Computed values

Compound, System, Functional, Shortest Pd-Pd distance within the cluster [Å], Shortest distance to a surface Cu atom [Å], Net Bader charge on the cluster [e], Net Hirshfeld spin moment on the cluster [μB], Adhesion energy against the free cluster frozen in this shape (positive if bound) [eV]
"palladium cluster containing 4 atoms, supported on copper(100)", lowest-energy flat-lying configuration, r2SCAN+rVV10, 2.69, 2.46, -0.87, 0.0, 11.05